{"compound": "V3As2", "space_group": "P4/m, No. 83", "system": "-4.5% (110) biaxial strain", "method": "TM", "magnetic moment per atom [μB per atom]": 0.2}
{"compound": "FeCo3Ni2", "space_group": "Cmmm", "method": "PBEsol", "magnetic moment per atom [μB per atom]": 1.4}
{"compound": "AuCu3-type Pt3Pu", "method": "HSE12s", "remark": "doubtful", "magnetic moment per atom [μB per atom]": 1.1}
{"compound": "CrPt2Ga", "space_group": "P4/mmm", "method": "r2SCAN+SOC", "magnetic moment per atom [μB per atom]": 0.0}
{"compound": "AlCo3Ti2", "space_group": "P4/mmm, No. 123", "system": "-1.5% (001) biaxial strain", "method": "PBEsol", "magnetic moment per atom [μB per atom]": 0.2}
{"compound": "VLiNa2H6", "space_group": "Fm-3m, No. 225", "method": "v2-sregTM", "magnetic moment per atom [μB per atom]": 0.2}
{"compound": "VW2S4Se2", "space_group": "P3m1, No. 156", "system": "in the ferromagnetic phase", "method": "rev-vdW-DF2", "magnetic moment per atom [μB per atom]": 0.1}
{"compound": "NiPdCo4", "space_group": "Cm, No. 8", "method": "mBEEF", "magnetic moment per atom [μB per atom]": 1.4}
{"compound": "FeBiO4", "space_group": "I41md", "method": "r2SCAN", "remark": "doubtful: a missing or small moment may come from starting with too little spin, or none", "magnetic moment per atom [μB per atom]": 0.5}
{"compound": "SnMn3N", "space_group": "Cmcm, No. 63", "experiment": "SnMn3N (perovskite, Pm-3m): saturation moment per atom 0.396 μB (ferromagnetic, per Mn atom)", "method": "PBEsol", "magnetic moment per atom [μB per atom]": 1.2}
{"compound": "perovskite-type Mn4C", "space_group": "Pm-3m", "system": "+1.2% uniaxial strain along [001]", "method": "PBEsol", "remark": "doubtful", "magnetic moment per atom [μB per atom]": 0.0}
{"compound": "Al2Mn3PdZr2", "space_group": "P3m1, No. 156", "method": "HSE06", "magnetic moment per atom [μB per atom]": 1.3}